{"compound": "Ac2(CN2)S2", "space_group": "C2/m", "method": "r²SCAN", "Ac 6d electron count per atom (filled states)": 1.5, "occupied Ac 6d band center relative to the valence band maximum [eV]": -2.73, "Ac 5f electron count per atom (filled states)": 0.4, "occupied Ac 5f band center relative to the valence band maximum [eV]": -2.17, "C 2p electron count per atom (filled states)": 1.9, "occupied C 2p band center relative to the valence band maximum [eV]": -5.07}